formula & space group & case & functional & remark & result \\
\hline
elementary step CCCCC* + * → CCC* + C2* on Al-terminated RuAl(100) & - & - & harmonic transition-state theory on r2SCAN+rVV10//rev-vdW-DF2 & the same calculation in rev-vdW-DF2 missed its lab check on barriers & log10 of the forward rate constant in s⁻¹ (200 °C) -1.5; log10 of the forward rate constant in s⁻¹ (300 °C) 1.0; log10 of the forward rate constant in s⁻¹ (400 °C) 2.8; log10 of the backward rate constant in s⁻¹ (300 °C, per site at unit coverages) 6.8 \\
O-doped GaN (P63mc, 2.78% of N sites substituted, 1.2×10²¹ cm⁻³) & - & periodic dopants in the neutral charge state, lattice vectors of the r2SCAN-relaxed undoped host & r2SCAN & not checked against measurements & change from spin-orbit coupling in the Fermi level's depth in the band (undoped host with as many electrons in rigid bands) 0.000 eV \\
gaseous SiMe2⁻ & - & doublet, anion of: dimethylsilicon & ωB97X-D3(BJ) & - & zero-point energy 1.930 eV \\
aqueous equilibrium [ZnF3(H2O)2]⁻ ⇌ [ZnF3(OH)]²⁻ + H2O + H⁺ & - & - & PBE0-D3(BJ)/SMD//B3LYP-D4 with no outer waters and a literature proton hydration energy & the same calculation in ωB97M-V/SMD missed its lab check; the method's mean absolute error on like measurements is 4.1 log units & pKa at 25 °C 11.4 \\
Al-terminated Al3Ti(110) with an adlayer of NH2 & - & 1.4 nm² of surface per periodic cell & rev-vdW-DF2 & not checked against measurements & mean formation energy per adsorbate (0.7 per nm², against NH3(g) and H2(g)) -1.06 eV; mean formation energy per adsorbate (2.9 per nm², against NH3(g) and H2(g)) -1.01 eV; mean formation energy per adsorbate (4.3 per nm², against NH3(g) and H2(g)) -0.91 eV; mean formation energy per adsorbate (5.7 per nm², against NH3(g) and H2(g)) -0.84 eV \\
tantalum and nitrogen co-doped monoclinic HfO2 (P21/c) with cation-site and anion-site dopant fractions of 6.25% and 3.12% respectively & - & zero stress, one Hf30Ta2O62N2 special quasirandom structure (SQS) & HSE06 & not checked against measurements & shortest edge of the pseudocubic cell 5.117 Å; middle edge of the pseudocubic cell 5.163 Å; longest edge of the pseudocubic cell 5.301 Å \\
ZrSiO4 & I41/amd & V_Si defect, charge -1, spin 1/2, about C1 symmetry, nucleus: Zr with 8 O at 1.95 to 2.37 Å, 4.3 Å from the atom with the most spin & HSE06 & the state is in doubt & quadrupole coupling eQVzz/h of ⁹¹Zr -44.3 MHz; field-gradient asymmetry η 0.55; net spin on the atom (in its Voronoi cell) 0.002 electrons; net s spin on the atom (in its PAW sphere) 0.001 electrons; net d spin on the atom (in its PAW sphere) 0.002 electrons \\
PdAl & P213 & (110) facet, outer planes as cut: Pd/Pd/AlPd/Al at depths of 0.0/0.3/1.0/1.7 Å & optB88-vdW//rev-vdW-DF2 & not checked against measurements & work function 4.8 eV \\
an N vacancy near the interface of Si2N2O on Si(001) & - & 1.7 Å into the amorphous Si2N2O from interface 2, at a site bonded to 3 Si, Fermi level at the VBM of Si, against N2 molecules & HISS & one site in one model; not checked against measurements & formation energy (charge 0) 3.86 eV; formation energy (charge -1) 5.19 eV \\
H-capped silicon (100)-(2×1) surface, one H on each atom of the dimers & - & SiCl4 adsorbed, in-plane cell area 1.18 nm², pressure of the gas 10 Pa & transition-state theory on optB88-vdW//r2SCAN+rVV10 & not checked against measurements & log10 of the equilibrium fractional coverage by the intact molecule, ignoring reactions (250 °C) -8.4 \\
clean ruthenium (0001) surface & - & reaction HCOOH → CHO2* + H* (by C-H scission), cell footprint 1.01 nm² & rev-vdW-DF2//r2SCAN+rVV10 & r2SCAN+rVV10 missed its lab check on barriers; a lower path may exist; the saddle may be that of another motion & activation barrier (from the adsorbed state) 0.35 eV; transition-state energy (relative to the separated reactants) -0.48 eV \\
non-crystalline In–Ga–Zn oxide with [In]:[Ga]:[Zn] = 3:2:1 & - & O atom (bonded to 2 Ga; 3.74 Å from the defect) at an O vacancy holding two H (charge +2; as one H on metal and a hydroxyl; the missing O was bonded to 2 In, 1 Ga and 1 Zn; nearest metals Ga at 1.9 Å, Zn at 2.4 Å, In at 2.7 Å, In at 3.0 Å and In at 3.7 Å) & r2SCAN & such values missed their lab check; a learned potential made the glass & quadrupole coupling C_Q of ¹⁷O 5.34 MHz; field-gradient asymmetry η 0.14 \\